Formula & Space group & Functional & Debye temperature T$_D$ [K] & observed \\
\hline
rocksalt lead monotelluride & No. 225 & HSE06 & 185 & Debye temperature = 125 K (cubic, single crystal) \\